Task: estimate the r2SCAN meta-GGA result for CaLaIr4Ga4 in P4/mmm.
Answer: mean interband ε2 from 800 to 2500 nm 24

Task: estimate the r2SCAN meta-GGA result for CaScAu4 in P4/mmm.
Answer: mean interband ε2 from 800 to 2500 nm 17